PBEsol gives Ga5PAs3Sb (Imm2) a lowest q = 0 optical phonon frequency ν_opt (minus sign if imaginary) of 49.55 cm⁻¹.
optB88-vdW gives the neutral Sn vacancy (VSn) in SnPtSSe3 (No. 156) (vs. pure elements, 24 atoms/cell) (remark: doubtful: it includes the strain energy of another functional's geometry) a formation energy of 3.28 eV.
r²SCAN+D3(BJ) gives Al2Sn4O11 (aluminum tin oxide) (No. 2) a formation energy per atom of -2.16 eV per atom.
r2SCAN gives a neutral V vacancy in Hf4VC5 (I4/mmm) (50-atom cell) an average outward movement of the atoms coordinating the defect site of 0.201 Å and a displacement d_max of the most displaced host atom of 0.277 Å.
rev-vdW-DF2 gives a Cd atom occupying a Ca lattice site (CdCa) in CaCuBN (No. 129) (1 in every 8 substituted) (remark: doubtful: it includes the strain energy of another functional's geometry) an energy of substitution of 3.99 eV.
r2SCAN gives an As atom occupying a Si lattice site (AsSi) in LaPdSi (lanthanum palladium silicide) (No. 194) (1 in every 8 substituted) a unit-cell parameter a of 4.263 Å, a cell parameter along the c axis of 8.604 Å, a ⟨dNN⟩ (dopant site, 3-fold coordination) of 2.526 Å and a relative change in volume per atom of 0.044 %.
r²SCAN+rVV10 predicts that a neutral Al antisite on the Ga site (AlGa) (site 2 of 4) in Ga4Al4P7As (No. 1) (vs. pure elements, 32 atoms/cell) (remark: doubtful: it includes the strain energy of another functional's geometry) has a formation energy of -0.45 eV.
HSE12s gives defect wurtzite HC2N3 a computed VBM–CBM gap of 6.44 eV.
r2SCAN gives an Al atom occupying a Si lattice site (AlSi) in Rh2AgSi (rhodium silver silicide) (No. 123) (1 in every 8 substituted) an electronic DOS in a window of about ±0.4 eV centered on the Fermi energy of 0.471 states/eV per atom.
PBEsol predicts that the (110) surface of PuSb (Fm-3m) (10.9 Å film) has a total magnetic moment per atom of 2.55 μB/atom.
HSE06 predicts that Pb substituting for In (site 1 of 4) in In4GaAl2N7 (Cm) (1 in 8) (remark: doubtful: it includes the strain energy of another functional's geometry) has an energy of substitution of 2.70 eV.
HSE12 gives a neutral Ge-on-Ta antisite in YTaGe (I4/mmm) (30-atom cell) an electronic DOS in a window of about ±0.4 eV centered on the Fermi energy of 0.544 states/eV per atom.
MACE-MPA-0 (machine-learned potential) gives a neutral Co self-interstitial (Co_i) in Yb-Co-In compound YbCoIn5 (No. 123) (vs. pure elements, 28 atoms/cell) a formation energy of 1.12 eV.
r2SCAN predicts that Ge4Sn5SiC6 (Cm) has a mass density of 6.021 g/cm^3, a mean distance to the closest neighbouring atom of 1.942 Å, a unit-cell parameter a of 10.38 Å, a unit cell dimension b of 7.201 Å, a cell parameter along the c axis of 8.893 Å and a β (conventional cell) of 125.2 deg.
r2SCAN predicts that a Li atom occupying a Ga lattice site (LiGa) in Nb2GaC MAX phase (1 in every 8 substituted) has an energy of substitution of 1.42 eV.
HSE06 predicts that a neutral Se vacancy (next to 1 Ga and 3 Rh) in a sheet of RhGaSe3 (20-atom cell) (remark: doubtful) has a valence band maximum below the vacuum level of 5.49 eV.